[vdW-DF-cx] Tl2Se (P-3m1): electronic DOS in a window of about ±0.2 eV centered on the Fermi energy = 0.057 states/eV per atom
[HSE06] SrCaAg2Au2Si4 (C222): electronic DOS in a window of about ±0.2 eV centered on the Fermi energy = 0.230 states/eV per atom
[HSE03+SOC] tetragonal Al1 Ba1 Ga2 Zn1 (I-4m2, No. 119), under uniaxial strain of +2% in the [001] direction, other dimensions fixed: electronic DOS in a window of about ±0.2 eV centered on the Fermi energy = 0.283 states/eV per atom, strain energy = 2.497 meV per atom, uniaxial stress (tension positive) = 1.725 GPa
[OFR2] Ni5InTe (P4/mmm): electronic DOS in a window of about ±0.2 eV centered on the Fermi energy = 0.589 states/eV per atom